Simulation summary

Calculations on F bound to a monovacancy in vanadium metal (V) (Im-3m, no. 229) (exposed to HF and H2 at 1 bar each, equilibrium vacancy population, compound formation suppressed) with RPBE on rescaled r2SCAN geometries (remark: not checked against measurements; run without spin, though r2SCAN would give the crystal moments) yield a log10 of the equilibrium concentration of dissolved F in atoms per host atom at 100 °C of -31.4, a log10 of the equilibrium concentration of dissolved F in atoms per host atom at 400 °C of -19.1 and a log10 of the equilibrium concentration of dissolved F in atoms per host atom at 800 °C of -13.3. Calculations on interstitial F in niobium diboride (NbB2) (P6/mmm, no. 191) (HF/H2 atmosphere at 1 bar per gas, in the absence of compound formation) with r2SCAN+rVV10 on rescaled r2SCAN geometries (remark: not checked against measurements; the real crystal is probably full of vacancies, unlike this ideal one) yield a log10 of the equilibrium concentration of dissolved F in atoms per host atom at 100 °C of -85.9, a log10 of the equilibrium concentration of dissolved F in atoms per host atom at 400 °C of -49.8 and a log10 of the equilibrium concentration of dissolved F in atoms per host atom at 800 °C of -33.0. Calculations on F bound to a monovacancy in hafnium metal (Hf) (P63/mmc, no. 194) (equilibrium vacancies, 1 bar F2, compound formation excluded) with PBEsol on rescaled r2SCAN geometries (remark: not checked against measurements; beyond the dilute limit, so only a formal value) yield a log10 of the equilibrium concentration of dissolved F in atoms per host atom at 100 °C of 20.7, a log10 of the equilibrium concentration of dissolved F in atoms per host atom at 400 °C of 10.1 and a log10 of the equilibrium concentration of dissolved F in atoms per host atom at 800 °C of 5.2. Calculations on interstitial F in Zr (P63/mmc) (under 1 bar of F2, if no compound forms) with DFT (r2SCAN) (remark: not checked against measurements; beyond the dilute limit, so only a formal value) yield a log10 of the equilibrium concentration of dissolved F in atoms per host atom at 100 °C of 52.8, a log10 of the equilibrium concentration of dissolved F in atoms per host atom at 400 °C of 27.5 and a log10 of the equilibrium concentration of dissolved F in atoms per host atom at 800 °C of 15.8. Calculations on F trapped at a vacancy in Nb (Im-3m) (vacancies in equilibrium, under 1 bar of F2, if no compound forms) with r2SCAN+rVV10 on rescaled r2SCAN geometries (remark: not checked against measurements; beyond the dilute limit, so only a formal value) yield a log10 of the equilibrium concentration of dissolved F in atoms per host atom at 100 °C of 11.7, a log10 of the equilibrium concentration of dissolved F in atoms per host atom at 400 °C of 5.1 and a log10 of the equilibrium concentration of dissolved F in atoms per host atom at 800 °C of 2.1. Calculations on interstitial F in TaTiN2 (I41/amd, no. 141) (in equilibrium with F2 at 1 bar, compound phases excluded) with RPBE on rescaled r2SCAN geometries (remark: not checked against measurements; the real crystal is probably full of vacancies, unlike this ideal one) yield a log10 of the equilibrium concentration of dissolved F in atoms per host atom at 100 °C of -29.6, a log10 of the equilibrium concentration of dissolved F in atoms per host atom at 400 °C of -18.2 and a log10 of the equilibrium concentration of dissolved F in atoms per host atom at 800 °C of -12.8.